Computed values

| compound | space group | case | method | remark | result |
|---|---|---|---|---|---|
| amorphous In-Ga oxide (In:Ga = 3:1) | - | O atom (neighbours Ga at 1.85 Å (which has 4 O), In at 2.17 Å (5 O), In at 2.23 Å (6 O), In at 2.56 Å (6 O); 2.81 Å from the defect) at interstitial H (charge -1; as H on metal; nearest metals In at 1.9 Å, In at 2.0 Å, Ga at 2.8 Å, Ga at 3.2 Å and In at 3.4 Å) | r2SCAN ΔSCF | not checked against measurements; a learned potential made the glass; usually not the lowest form at this charge; without the cell's charged background, about 0.2 eV higher per unit of positive charge | O 1s BE shift vs. mean O BE of the defect-free film -0.02 eV |
| gas-phase dissociation InF3(thf) → InF2(thf) + F | - | thf: tetrahydrofuran | B2GP-PLYP-D3(BJ)//ωB97X-D3(BJ) | not checked against measurements | ΔE_diss(0 K) 4.71 eV |
| clean W(110) | - | reaction [CH3O3S]* + Hf(NMe2)4 → NMe2* + [CH3O3S]Hf(NMe2)3* (Hf(NMe2)4 = tetrakis(dimethylamido)hafnium) at a full inhibitor layer of methanesulfonic acid (bound by MeSO3H → CH3SO3* + ½ H2; 6.1 per nm²), at a gas pressure of 10 Pa, in a 1.48 nm² simulation cell | transition-state theory on r2SCAN+rVV10 | not checked against measurements; an inhibitor lifts off the surface, over an unknown barrier; from a constrained structure, not a true saddle; includes a rearrangement of the surface; with estimated vibrations | log10 of the frequency factor for reaction of the adsorbed molecule in s⁻¹ at 250 °C 8.5; log k (base 10, k in s⁻¹) for the surface reaction from the adsorbed state at 250 °C -61.3 |
| hydroxyl-terminated monoclinic HfO2(-111) with 2.3 terminal and 2.3 bridged OH per nm² | - | band of the skeletal bend at Hf bonded to F and six O (mixed with the skeletal bend at W bonded to five F and two O; the 2nd highest in wavenumber of 4 such; one mode per cell) at the reacting site after the step O-H* + WF6 → O-WF5* + HF, slab model with a cell area of 1.3 nm² | r2SCAN+rVV10 | not checked against measurements; the product may have lower forms | IR band intensity per simulation cell (electric field along the surface normal) 2.0 km/mol |
| clean (10-10) facet of GaN | - | etch step CH3F(g) → CH3 (on 1 N) + F (on 1 Ga) (CH3F breaking its C-F bond), lateral cell size: 0.99 nm² | r2SCAN+rVV10 | - | scissile F–C bond length in the transition structure 2.01 Å; TS imag. freq. (lower limit) 481 cm^-1 |
| a-Si3N4 with 4.3 NH2 sites and 4.3 NH sites per nm² of surface | - | surface Si atom (bonded to 4 N; 3.6 Å below the adsorbate-free surface's top heavy atom) beside intact adsorbed Zr(NMe2)4, at a coverage of 0.86/nm² | HSE06 ΔSCF on r2SCAN+rVV10 geometries | its lab check passed, but had no case like this; one small patch, and a learned potential made the glass; the surface is metastable, as it has a lower form; partly dissociated, with a bond stretched by over 18%; a bond of the surface opens | Si 2p3/2 XPS binding energy referred to the vacuum level of the surface before adsorption and calibrated to a single measured peak 105.39 eV; Si 2p3/2 CLS relative to the substrate component 0.12 eV |
| amorphous oxide with a metal composition of In:Ga:Zn = 3:1:2 | - | O atom (bonded to 2 In and 1 Zn; 3.85 Å from the defect) at interstitial H (charge -1; as H on metal; nearest metals Zn at 1.8 Å, In at 1.9 Å, In at 2.8 Å, Zn at 3.1 Å and Ga at 3.3 Å) | r2SCAN meta-GGA | such values missed their lab check; a learned potential made the glass; usually not the lowest form at this charge | C_Q(¹⁷O) 4.12 MHz; EFG tensor asymmetry 0.55 |
| Hf impurity replacing Zr at the 180° DW on (010) in the polar o-phase (Pca2_1) of ZrO2 | - | unflipped tetragonal distortion, zero polar-layer shift across the wall, q = 0, defect at x = 0, y = 0, z = 0 of the nonpolar parent cell, areal density 1/(54 Å²) on the wall | PBEsol on r2SCAN+rVV10 geometries | not checked against measurements | domain-wall binding energy of the defect (positive = bound) 0.001 eV; magnitude of ΔE between the domains on either side of the wall 0.000 eV |
| gas-phase reaction Se(SiMe3)Cl → SeCl + SiMe3 | - | - | PBE0-D3(BJ) | - | bond dissociation enthalpy at 298 K 319.7 kJ mol⁻¹; reaction entropy at 298 K and 1 bar 157 J/(mol K) |
| exit-channel complex of the gas-phase Al(CH3)2Cl + Al(C2H5)3 → Al(C2H5)(CH3)Cl + Al(C2H5)2(CH3) ligand exchange | - | singlet state | ωB97X-D3(BJ) | - | Al-C distance (shorter bond that the reaction breaks) 2.12 Å; Al-C Mayer bond order (shorter bond that the reaction breaks) 0.61; Al-C distance (longer bond that the reaction breaks) 3.82 Å; Al-C Mayer bond order (longer bond that the reaction breaks) 0.00; internuclear distance R(Al–C) for the shorter bond formed on going from reactants to products 1.96 Å; MBO of the shorter Al–C bond formed by the reaction 1.07 |
| rutile TiO2 with 2 Al for Ti and 1 O vacancy in 16 formula units | - | lowest arrangement found, (001) film at +2% biaxial strain, space group Cm | DFT (PBEsol) | not checked against measurements; the rutile cell can't hold a distortion that may lower it | energy cost of straining the stress-free cell 22.5 meV per formula unit; ½(σ11 + σ22) in the film plane (positive when tensile) 5.6 GPa |
| amorphous SiO2 film surface with an areal OH density of 4.1/nm² | - | reaction O-H* + AlMe2(OiPr) → O-AlMe2* + iPrOH (AlMe2(OiPr) = isopropoxodimethylaluminium), at a gas pressure of 10 Pa, in a 1.45 nm² simulation cell | transition-state theory on rev-vdW-DF2//r2SCAN+rVV10 | not checked against measurements; an upper limit; one patch of a glass that a learned potential made; the slab has a lower form | kB T² d ln k_des/dT for the gaseous product at 250 °C 0.75 eV; log10 of the rate coefficient for desorption of the gaseous product in s⁻¹ at 250 °C 9.7 |
| noncentrosymmetric orthorhombic Pca2₁ polymorph of Hf0.5Zr0.5O2 | - | biaxially strained (-2%) (001) film, single Hf16Zr16O64 SQS, coherent polarization reversal through the tetragonal structure | DFT (PBEsol) | not checked against measurements | energy barrier for polarization reversal 61.2 meV per formula unit; spontaneous polarization Ps (half the switched charge along c) 60.7 μC/cm2 |
| reaction Mo(CH2CHCH2)Cp(CO)2* → Mo(CH2CHCH2)Cp(CO)* + CO* on Mo(110) precovered with 1.7 CH2CHCH2 per nm² | - | periodic surface cell of 1.75 square nanometres | harmonic transition-state theory on optB88-vdW//rev-vdW-DF2 | the same calculation in rev-vdW-DF2 missed its lab check on clean surfaces' barriers; may be too fast, as any rise to the separated fragments isn't counted | base-10 logarithm of the reaction probability per incident gas molecule at 300 °C, if not blocked by the layer 0.0 |
| alpha-quartz GeO2 | P3121 | B on Ge's site, charge 0, spin 1/2, about C1 symmetry | PBEsol on HSE06 geometries | - | total boron spin population 0.00 electrons; total germanium spin population -0.01 electrons; total oxygen spin population 1.01 electrons |
| electron-attachment-induced fragmentation of vapor-phase TaH2F2 into TaHF2⁻ and neutral H | - | - | PBE0-D3(BJ)//ωB97X-D3(BJ) | not checked against measurements | Eth (thermochemical, 0 K) 2.19 eV |
| clean AlAs(110) surface | - | reaction Bi (adatom) + As (top layer) → Bi (top layer) + As (adatom) (an adatom's exchange into the top layer), 1.36 nm² simulation cell | rev-vdW-DF2//r2SCAN+rVV10 | not checked against measurements; a lower path may exist | Ea 1.56 eV; backward reaction barrier 0.68 eV |
| bare Co(0001) versus methylated amorphous SiO2 (a model of SiOCH), with 2.8 Si-CH3 and 1.4 OH per nm² | - | initial uptake of bis(ethylcyclopentadienyl)ruthenium after the inhibitor 3-hexyne (100 Pa; a layer with a one-molecule gap in each cell wherever it stays), at 10 Pa precursor | transition-state theory on rev-vdW-DF2//r2SCAN+rVV10 (no better than guessing on published processes) | this method missed its lab check on sticking probabilities; first steps on ideal surfaces, not a film's selectivity; one patch of a glass that a learned potential made; the slab may have a lower form; this approach missed its lab check on selectivity; uptake on Co(0001) is rough; uptake on SiOCH may be too high | log10(R_Co(0001)/R_SiOCH) for uptake at 250 °C 10.4; log10(R_Co(0001)/R_SiOCH) for uptake at 350 °C 8.0 |
| InGaZnO4 in the R3m structure with 11.1% Mg occupancy of the Zn positions (dopant density 1.4×10²¹ cm⁻³) | - | non-SOC calculation, crystal with distinct Ga and Zn layers, ordered array of charge-neutral dopants, undoped lattice constants from r2SCAN | r2SCAN meta-GGA | not checked against measurements | conduction band velocity normalized to the undoped band's at the level one electron per dopant would reach (corrected for the dopant array's band folding) 0.99; retained spectral weight (unfolded conduction band, at the level for 1 electron/dopant) 100 %; fraction of conduction-band weight on magnesium at the level one electron per dopant would fill to 0.2 %; wavefunction weight of the undoped conduction band on the replaced atom, at the nominal Fermi level for one electron per impurity atom 0.8 % |
| Au adatom adsorbed above the outer Se atomic plane of free-standing monolayer Janus 2H-MoSSe | - | - | HSE06 hybrid DFT | such sites, shapes and spins missed their lab check | Δz of Au above the outermost atomic plane (q = 0) 2.23 Å; Au Bader charge, charge state 0 -0.06 e; total spin magnetization for charge state -1 0.0 Bohr magnetons; shortest Au–Se bond length, charge state -1 2.92 Å; Δz of Au above the outermost atomic plane (q = -1) 2.29 Å; Au Bader charge, charge state -1 -0.39 e |
| V_O–2H complex near the interface of a-Al2O3 on a-InGaZnO4 | - | at a depth of 0.4 Å in amorphous Al2O3 from interface 2 | r2SCAN meta-GGA | one site in one model; one charge is only metastable; the passivant doesn't stay bonded at the defect; includes a wider rearrangement of the stack; an unsure charge correction; the same calculation in HSE06 missed its lab check | defect level (+4/+2) above EV of a-InGaZnO4 1.92 eV |
| pristine TiN (100) facet | - | surface Ti atom (bonded to 5 N, and to O of the adsorbate; 0.1 Å below the adsorbate-free surface's top heavy atom) beside intact adsorbed EtOH, at a coverage of 0.86/nm² | r2SCAN on r2SCAN+rVV10 geometries | - | Bader charge on Ti in the ground state 1.87 e; final-state partial charge on Ti from Bader analysis, including the charge of the core hole 1.49 e |
| gas-phase reaction PH2(NH2) → PH + NH3 | - | - | transition-state theory on ωB97M-V//PBE0-D3(BJ) | not checked against measurements; the products need a change of spin | log10 of the HPL rate constant k∞ in s⁻¹ at 200 °C -13.6; log10 of the HPL rate constant k∞ in s⁻¹ at 300 °C -8.9; log10 of the HPL rate constant k∞ in s⁻¹ at 400 °C -5.6 |
| hydrogen-free silicon oxycarbide glass with 9 atomic percent carbon (simulated as Si42C10O64) | - | reaction Si-C + HF → Si-F + H-C of one molecule with one Si-C bond, at one 1.98 Å bond picked for a low product, with the attacked Si bonded to 3 O and 1 C, and the leaving C to 4 Si at angles of 108°, 108° and 120° to the bond | PBE0-D3(BJ) on r2SCAN+rVV10 geometries | the glass is a bond-switching model | computed band gap at Γ of the host cell before the molecule is added 6.71 eV; computed HOMO–LUMO gap of the reactant-complex cell at Γ 6.81 eV; computed Eg(Γ) at the transition state 6.55 eV; computed Eg(Γ) of the product cell 6.94 eV |